{"formula": "Y₃PdAl₃Sn₂", "sg": "P6̄2m", "xc": "r²SCAN", "Im ε_inter at ħω = 3 eV": 15, "Im ε_inter at ħω = 5 eV": 8.0}